Computed values

Calculations on Al4 Cu1 Ge2 Y1 (R-3m) with r²SCAN yield an energy of formation of -0.43 eV/atom.